Calculated properties

At the r²SCAN molecular dynamics level, the recoil ejection of NH2 from the surface of AlN(0001) surface with NH<sub>2</sub> on 75 % of the outermost Al atoms and NH<sub>3</sub> on the remaining 25 % (NH<sub>2</sub> launched as a whole with 5.31 eV along the outward normal, its N having 1 bond to surface Al and lying 0.57 Å below the outermost atom, 1.00 nm² surface cell, T = 0 K, single trajectory) shows a net rise of the NH<sub>2</sub> over the first 6.83 fs of 0.53 angstrom, a net rise of the NH<sub>2</sub> over the first 14.23 fs of 1.02 angstrom, a net rise of the NH<sub>2</sub> over the first 22.91 fs of 1.51 angstrom, a net rise of the NH<sub>2</sub> over the first 33.41 fs of 2.02 angstrom, a net rise of the NH<sub>2</sub> over the first 45.41 fs of 2.51 angstrom and a net rise of the NH<sub>2</sub> over the first 60.41 fs of 3.04 angstrom.